Calculated properties

At the r2SCAN level, Zr2CoCuZn [P21/m] shows a plasma frequency of 2.23 eV, a rms Fermi velocity of 2.12 ×10⁵ m/s, a resistivity times mean free path of 23.5 ×10⁻¹⁶ Ω m², a lowest plasma frequency of 1.86 eV, a highest plasma frequency of 2.39 eV and a resistivity times mean free path along best axis of 20.5 ×10⁻¹⁶ Ω m².

According to r2SCAN, intermetallic TiVGa2 [P4/mmm, #123] has an electrons per atom (filled shells, Ga 4p) of 2.4 and a band centre from the Fermi level (filled shells, Ga 4p) of -3.64 eV.

According to r2SCAN, Pt5Sb2 [C2/c] has a volume of 19 Å³ per atom.

At the r²SCAN+rVV10 level, C12H44Cl6N6O4 [P-1, #2] shows a volume of 9 Å³ per atom.